Simulation summary

Compound  Symmetry  System  Method  Remark  Total magnetic moment per cell [μ_B]  Largest local spin magnetic moment μ_spin [μ_B]
Ge5Si  P3m1  P substituting for Si (site 2 of 2), 1 in 6  DFT (LDA)  doubtful  0.000  0.000